Computed values

r2SCAN+rVV10 predicts that GaSnF7 (space group P21) has an energy separation to the next conduction band at the CBM of 2.62 eV, a smallest energy separation to the next band among states near the valence band maximum of 0.00 eV, a lowest hole effective mass in any crystal direction of 4.30 m_e, an abs(Ev↑ − Ev↓) of 0.00 eV and a splitting between the top two valence bands at the VBM of 0.10 eV.

r2SCAN+rVV10 gives InGa3(BO3)4 (space group C2/c) an energy separation to the next conduction band at the CBM of 0.93 eV, a smallest energy separation to the next band among states near the valence band maximum of 0.00 eV, a lowest hole effective mass in any crystal direction of 2.87 m_e, a mh* along the heaviest direction of 16.81 m_e, an abs(Ev↑ − Ev↓) of 0.00 eV and a splitting between the top two valence bands at the VBM of 0.22 eV.

r2SCAN predicts that Ca4Bi2O9 (space group P-3c1) has an energy separation to the next conduction band at the CBM of 0.62 eV, a smallest energy separation to the next band among states near the valence band maximum of 0.00 eV, a lowest hole effective mass in any crystal direction of 2.63 m_e, a mh* along the heaviest direction of 5.11 m_e, an abs(Ev↑ − Ev↓) of 0.00 eV and a splitting between the top two valence bands at the VBM of 0.11 eV.

r2SCAN+rVV10 gives ScSbO4 (space group P2/c) an energy separation to the next conduction band at the CBM of 1.27 eV, a smallest energy separation to the next band among states near the valence band maximum of 0.00 eV, a lowest hole effective mass in any crystal direction of 1.79 m_e, a mh* along the heaviest direction of 5.60 m_e, an abs(Ev↑ − Ev↓) of 0.00 eV and a splitting between the top two valence bands at the VBM of 0.56 eV.

r2SCAN predicts that Mg15ZnS16 (space group Cmm2) has an energy separation to the next conduction band at the CBM of 0.26 eV, a smallest energy separation to the next band among states near the valence band maximum of 0.00 eV, a lowest hole effective mass in any crystal direction of 1.68 m_e, a mh* along the heaviest direction of 2.65 m_e, an abs(Ev↑ − Ev↓) of 0.00 eV and a splitting between the top two valence bands at the VBM of 0.01 eV.

r2SCAN+rVV10 gives Tl(SO4)F (space group C2/c) an energy separation to the next conduction band at the CBM of 1.60 eV, a smallest energy separation to the next band among states near the valence band maximum of 0.09 eV, a lowest hole effective mass in any crystal direction of 1.95 m_e, a mh* along the heaviest direction of 9.35 m_e, an abs(Ev↑ − Ev↓) of 0.00 eV and a splitting between the top two valence bands at the VBM of 0.16 eV.

r2SCAN+rVV10 predicts that Pr6OsBr10 (space group P-1) has an energy separation to the next conduction band at the CBM of 0.32 eV, a smallest energy separation to the next band among states near the valence band maximum of 0.31 eV, a lowest hole effective mass in any crystal direction of 2.70 m_e, a mh* along the heaviest direction of 10.43 m_e, an abs(Ev↑ − Ev↓) of 0.07 eV and a splitting between the top two valence bands at the VBM of 1.75 eV.

r2SCAN+rVV10 gives RbKNa2Bi2Si2O7(CO3)2 (space group P1) an energy separation to the next conduction band at the CBM of 0.46 eV, a smallest energy separation to the next band among states near the valence band maximum of 0.00 eV, a lowest hole effective mass in any crystal direction of 8.84 m_e, a mh* along the heaviest direction of 48.4 m_e, an abs(Ev↑ − Ev↓) of 0.00 eV and a splitting between the top two valence bands at the VBM of 0.06 eV.

r2SCAN+rVV10 gives Ga(SO4)F (space group C2/c) an energy separation to the next conduction band at the CBM of 2.08 eV, a smallest energy separation to the next band among states near the valence band maximum of 0.17 eV, a lowest hole effective mass in any crystal direction of 2.00 m_e, a mh* along the heaviest direction of 9.49 m_e, an abs(Ev↑ − Ev↓) of 0.00 eV and a splitting between the top two valence bands at the VBM of 0.31 eV.

r2SCAN predicts that Sr3As2S6 (space group P2_1/c) has an energy separation to the next conduction band at the CBM of 0.31 eV, a smallest energy separation to the next band among states near the valence band maximum of 0.00 eV, a lowest hole effective mass in any crystal direction of 1.75 m_e, a mh* along the heaviest direction of 4.05 m_e, an abs(Ev↑ − Ev↓) of 0.00 eV and a splitting between the top two valence bands at the VBM of 0.13 eV.

r2SCAN+rVV10 gives indium orthoarsenate (space group Cmcm) an energy separation to the next conduction band at the CBM of 3.31 eV, a smallest energy separation to the next band among states near the valence band maximum of 0.24 eV, a lowest hole effective mass in any crystal direction of 0.94 m_e, a mh* along the heaviest direction of 5.04 m_e, an abs(Ev↑ − Ev↓) of 0.00 eV and a splitting between the top two valence bands at the VBM of 0.47 eV.

r2SCAN gives alpha-LiAlO2 (space group R-3m) an energy separation to the next conduction band at the CBM of 1.92 eV, a smallest energy separation to the next band among states near the valence band maximum of 0.06 eV, a lowest hole effective mass in any crystal direction of 0.91 m_e, a mh* along the heaviest direction of 4.13 m_e, an abs(Ev↑ − Ev↓) of 0.00 eV and a splitting between the top two valence bands at the VBM of 0.38 eV.